DFT results

Calculations on Ti2MnPd3Cd2 in Fmmm with PBEsol+DMFT yield a long-time d-shell moment in the paramagnet (maximum over sites) of 1.728 Bohr magnetons, a largest instantaneous d-shell moment m_inst of 2.638 Bohr magnetons and a ratio of the quasiparticle effective mass to the band mass of 1.953.

With PBEsol+DMFT, we obtain for NbCaO3 in R-3m, #166 a long-time d-shell moment in the paramagnet (maximum over sites) of 0.189 Bohr magnetons, a largest instantaneous d-shell moment m_inst of 1.489 Bohr magnetons and a ratio of the quasiparticle effective mass to the band mass of 1.205.

With PBEsol+DMFT, we obtain for the (0001) surface of Fe2Al in P-3m1 (12.7 Å film) a long-time d-shell moment in the paramagnet (maximum over sites) of 2.324 Bohr magnetons and a largest instantaneous d-shell moment m_inst of 2.552 Bohr magnetons.

With PBEsol+DMFT, we obtain for a 2D sheet of VNb3Te8 in R-3m, #166 (1 monolayer) (remark: not the ground state) a long-time d-shell moment in the paramagnet (maximum over sites) of 1.992 Bohr magnetons and a largest instantaneous d-shell moment m_inst of 2.542 Bohr magnetons.

With PBEsol+DMFT, we obtain for the point defect O_{i}^{0} in double perovskite WMnCa2O6 (simulation box of 40 atoms) (remark: not the ground state) a long-time d-shell moment in the paramagnet (maximum over sites) of 4.793 Bohr magnetons and a largest instantaneous d-shell moment m_inst of 4.814 Bohr magnetons.

With PBEsol+DMFT, we obtain for a (001)-oriented surface of RhZrMg in Pnma, #62 (4.1 Å thick film) a long-time d-shell moment in the paramagnet (maximum over sites) of 0.043 Bohr magnetons, a largest instantaneous d-shell moment m_inst of 1.179 Bohr magnetons and a ratio of the quasiparticle effective mass to the band mass of 1.018.

Calculations on the point defect Cl_{Br} (5-fold site) in FeNa2Br4 in Cmmm, #65 (6.25% Cl doping) with PBEsol+DMFT yield a long-time d-shell moment in the paramagnet (maximum over sites) of 3.893 Bohr magnetons and a largest instantaneous d-shell moment m_inst of 3.907 Bohr magnetons.

Calculations on the point defect Va_{Cu}^{0} (site 2 of 3) in Cu2O3 in Cmmm, #65 (simulation box of 30 atoms) with PBEsol+DMFT yield a long-time d-shell moment in the paramagnet (maximum over sites) of 0.301 Bohr magnetons and a largest instantaneous d-shell moment m_inst of 1.011 Bohr magnetons.

Calculations on a neutral V vacancy in Ta3VN4 in P-6m2 (32-atom cell) with PBEsol+DMFT yield a long-time d-shell moment in the paramagnet (maximum over sites) of 0.482 Bohr magnetons and a largest instantaneous d-shell moment m_inst of 1.729 Bohr magnetons.

With PBEsol+DMFT, we obtain for ZnAuFe in P4/nmm, #129 a long-time d-shell moment in the paramagnet (maximum over sites) of 1.798 Bohr magnetons and a largest instantaneous d-shell moment m_inst of 2.338 Bohr magnetons.

With PBEsol+DMFT, we obtain for a (11-20)-oriented surface of NiCoRu2 in P-6m2, #187 (5.2 Å thick film) a long-time d-shell moment in the paramagnet (maximum over sites) of 1.019 Bohr magnetons, a largest instantaneous d-shell moment m_inst of 1.721 Bohr magnetons and a ratio of the quasiparticle effective mass to the band mass of 1.974.

With PBEsol+DMFT, we obtain for W2VGeSi5 in I4mm, #107 a long-time d-shell moment in the paramagnet (maximum over sites) of 0.183 Bohr magnetons and a largest instantaneous d-shell moment m_inst of 1.829 Bohr magnetons.

With PBEsol+DMFT, we obtain for a (010)-oriented surface of NbCrCa2O6 in P21/c, #14 (5.5 Å thick film) (remark: not the ground state) a long-time d-shell moment in the paramagnet (maximum over sites) of 2.854 Bohr magnetons and a largest instantaneous d-shell moment m_inst of 3.007 Bohr magnetons.

With PBEsol+DMFT, we obtain for a (100)-oriented surface of ordered W0.8Mo0.2 in I4/m, #87 (3.5 Å thick film) a long-time d-shell moment in the paramagnet (maximum over sites) of 0.179 Bohr magnetons, a largest instantaneous d-shell moment m_inst of 1.782 Bohr magnetons and a ratio of the quasiparticle effective mass to the band mass of 1.056.

With PBEsol+DMFT, we obtain for Fe3Sr2BaO9 in P-3m1, #164 a long-time d-shell moment in the paramagnet (maximum over sites) of 3.759 Bohr magnetons and a largest instantaneous d-shell moment m_inst of 3.921 Bohr magnetons.

Calculations on a (010)-oriented surface of Ga2RuMg in P21/c, #14 (7.4 Å thick film) with PBEsol+DMFT yield a long-time d-shell moment in the paramagnet (maximum over sites) of 0.119 Bohr magnetons and a largest instantaneous d-shell moment m_inst of 1.410 Bohr magnetons.

With PBEsol+DMFT, we obtain for a (010)-oriented surface of NiSc2As in Amm2, #38 (3.7 Å thick film) a long-time d-shell moment in the paramagnet (maximum over sites) of 0.027 Bohr magnetons, a largest instantaneous d-shell moment m_inst of 1.016 Bohr magnetons and a ratio of the quasiparticle effective mass to the band mass of 1.033.

With PBEsol+DMFT, we obtain for the point defect Zr_{V} in Ir3V in Pm-3m, #221 (25% Zr doping) a long-time d-shell moment in the paramagnet (maximum over sites) of 0.093 Bohr magnetons and a largest instantaneous d-shell moment m_inst of 1.818 Bohr magnetons.

Calculations on a (101)-oriented surface of Sn4AuCo in P4/mmm, #123 (3.7 Å thick film) with PBEsol+DMFT yield a long-time d-shell moment in the paramagnet (maximum over sites) of 0.546 Bohr magnetons, a largest instantaneous d-shell moment m_inst of 1.467 Bohr magnetons and a ratio of the quasiparticle effective mass to the band mass of 1.431.

With PBEsol+DMFT, we obtain for Au substituting for Fe in Cu3FeS4 in I-42m (1 in 4) a long-time d-shell moment in the paramagnet (maximum over sites) of 2.233 Bohr magnetons and a largest instantaneous d-shell moment m_inst of 2.670 Bohr magnetons.

With PBEsol+DMFT, we obtain for the point defect Ga_{Al} in AlCuNi2 in I4/mmm, #139 (substituted fraction x = 1/8) a long-time d-shell moment in the paramagnet (maximum over sites) of 0.044 Bohr magnetons and a largest instantaneous d-shell moment m_inst of 0.961 Bohr magnetons.

Calculations on a (010)-oriented surface of CoCrP in Pnma, #62 (7.0 Å thick film) with PBEsol+DMFT yield a long-time d-shell moment in the paramagnet (maximum over sites) of 3.549 Bohr magnetons and a largest instantaneous d-shell moment m_inst of 3.774 Bohr magnetons.

Calculations on VCo2SiGe in Cmcm, #63 with PBEsol+DMFT yield a long-time d-shell moment in the paramagnet (maximum over sites) of 1.697 Bohr magnetons, a largest instantaneous d-shell moment m_inst of 2.499 Bohr magnetons and a ratio of the quasiparticle effective mass to the band mass of 2.612.

Calculations on MnMg4STe4 in I-4, #82 with PBEsol+DMFT yield a long-time d-shell moment in the paramagnet (maximum over sites) of 4.792 Bohr magnetons and a largest instantaneous d-shell moment m_inst of 4.814 Bohr magnetons.

With PBEsol+DMFT, we obtain for the point defect Ru_{Ta} (6-fold site) in LiSrHTa2O7 in Ama2, #40 (12.5% Ru doping) a long-time d-shell moment in the paramagnet (maximum over sites) of 2.324 Bohr magnetons and a largest instantaneous d-shell moment m_inst of 2.642 Bohr magnetons.

With PBEsol+DMFT, we obtain for the point defect Zr_{Hf}^{0} in CrZr2HfN4 in I-4m2, #119 (simulation box of 32 atoms) a long-time d-shell moment in the paramagnet (maximum over sites) of 3.067 Bohr magnetons and a largest instantaneous d-shell moment m_inst of 3.316 Bohr magnetons.

Calculations on In2AlPdPt2Zr3 in Amm2, #38 with PBEsol+DMFT yield a long-time d-shell moment in the paramagnet (maximum over sites) of 0.013 Bohr magnetons, a largest instantaneous d-shell moment m_inst of 0.743 Bohr magnetons and a ratio of the quasiparticle effective mass to the band mass of 1.001.

Calculations on AlRuMnNb in F-43m, #216 with PBEsol+DMFT yield a long-time d-shell moment in the paramagnet (maximum over sites) of 1.079 Bohr magnetons, a largest instantaneous d-shell moment m_inst of 2.160 Bohr magnetons and a ratio of the quasiparticle effective mass to the band mass of 1.808.

Calculations on tau-AlMn with PBEsol+DMFT yield a long-time d-shell moment in the paramagnet (maximum over sites) of 2.502 Bohr magnetons and a largest instantaneous d-shell moment m_inst of 2.923 Bohr magnetons.

With PBEsol+DMFT, we obtain for RuSrO3 in I4/mcm, #140 a long-time d-shell moment in the paramagnet (maximum over sites) of 1.180 Bohr magnetons and a largest instantaneous d-shell moment m_inst of 1.837 Bohr magnetons.

With PBEsol+DMFT, we obtain for MoZr2O6 in C2/m, #12 a long-time d-shell moment in the paramagnet (maximum over sites) of 1.743 Bohr magnetons and a largest instantaneous d-shell moment m_inst of 2.164 Bohr magnetons.

Calculations on MnCoGa in I4mm with PBEsol+DMFT yield a long-time d-shell moment in the paramagnet (maximum over sites) of 3.010 Bohr magnetons and a largest instantaneous d-shell moment m_inst of 3.289 Bohr magnetons.